Simulation summary

compound	case	functional	remark	result
reaction of HF with SiF-O in water that breaks its Si-O bond at a corner of the prism Si6O9, on the edge between the two triangles, with H at the other corners (cluster model of SiO2)	with 3 extra explicit water molecules and 1 M etchant, via an associative route	ωB97M-V/SMD//B3LYP-D4	this method missed its lab check	ΔG(TS4) vs. separated reactants (Si–O cleavage, 25 °C) 38.9 kJ mol⁻¹; Gibbs free energy change from the separated reactants to the product complex at 25 °C 23.6 kJ mol⁻¹
aqueous reaction HfF3-OSi(OH)3 + H3PO4 (Hf–O cleavage, Hf silicate cluster model)	with 3 extra explicit water molecules and 1 M etchant, route where the new group first attaches to the metal	ωB97M-V/C-PCM//B3LYP-D4	this method missed its lab check; includes the metal's uptake of water; the metal may hold too few waters; forms with a further bridge, which can be much lower, were left out	ΔG(TS4) vs. separated reactants (Hf–O cleavage, 25 °C) -101.2 kJ mol⁻¹
the aqueous cleavage of the Si-N bond of SiF3-NHSiH3 (a cluster model of silicon nitride) by HF	1 further explicit water, etchant at 1 mol/L, associative path	PBE0-D3(BJ)/SMD//B3LYP-D4	this method missed its lab check; no saddle was found, so a constrained structure stands in for it	ΔG(TS4) vs. separated reactants (Si–N cleavage, 25 °C) 16.3 kJ mol⁻¹
titanium–oxygen bond rupture by H2O2 in water, with the oxygen–oxygen bond preserved, for the Ti(OSiH3)2(OH)–OSiH3 cluster representing titanium silicate	with 3 extra explicit water molecules and 1 M etchant, route where the new group first attaches to the metal	ωB97M-V/C-PCM//B3LYP-D4	this method missed its lab check; in ωB97M-V/SMD it lies below a neighboring minimum, so is no barrier from that side; includes the metal's uptake of water; the metal may hold too few waters; forms with a further bridge, which can be much lower, were left out	relative Gibbs energy of TS4 (hydrogen transfer, 25 °C, separated reactants taken as zero) 19.0 kJ mol⁻¹
the aqueous cleavage of the Si-N bond of Si(NH2)2(OH)-NHSiH3 (a cluster model of silicon nitride) by acid hydrolysis with H3O⁺	2 further explicit waters, etchant at 1 mol/L, associative path	r2SCAN-D4/SMD//B3LYP-D4	this method missed its lab check	ΔG_TS4 relative to the sum of the isolated reactants (transfer of 2 H, T = 25 °C) -34.0 kJ mol⁻¹; Gibbs free energy of the fourth intermediate (adduct) relative to the separated reactants at 25 °C -86.9 kJ mol⁻¹; G_rel of the 5th TS (Si-N bond scission, T = 25 °C, referenced to separated reactants) -69.9 kJ mol⁻¹; Gibbs free energy change from the separated reactants to the product complex at 25 °C -128.6 kJ mol⁻¹
the aqueous oxidation of the Ge-Si bond of Ge(OH)3-SiH3 (a cluster model of SiGe) by peracetic acid with HF	3 further explicit waters, etchant at 1 mol/L, its parts already together, multistep oxidation	ωB97M-V/SMD//B3LYP-D4	this method missed its lab check	ΔG(TS4) vs. separated reactants (Ge–Si cleavage, 25 °C) 43.2 kJ mol⁻¹; Gibbs energy of the fourth intermediate relative to the separated reactants (with the bond broken and nothing in its place, 25 °C) -34.8 kJ/mol; Gibbs energy of the fifth intermediate relative to the separated reactants (with the bond broken and nothing in its place, 25 °C) -24.8 kJ/mol; Gibbs energy of the sixth intermediate relative to the separated reactants (with the bond broken and nothing in its place, 25 °C) -19.1 kJ/mol; Gibbs energy of the seventh intermediate relative to the separated reactants (with the bond broken and nothing in its place, 25 °C) -6.2 kJ/mol; Gibbs energy of the eighth intermediate relative to the separated reactants (with the bond broken and nothing in its place, 25 °C) -10.7 kJ/mol
the aqueous cleavage of the Ge-O bond of GeF3-OSi(OH)3 (a cluster model of a silicate of Ge) by acid hydrolysis with H3O⁺	3 further explicit waters, etchant at 1 mol/L, associative path	PBE0-D3(BJ)/SMD//B3LYP-D4	this method missed its lab check	free energy of transition state TS4 relative to the separated reactants, Ge-O cleavage and transfer of 2 H, 25 °C 26.9 kJ mol⁻¹; Gibbs free energy change from the separated reactants to the product complex at 25 °C 1.2 kJ mol⁻¹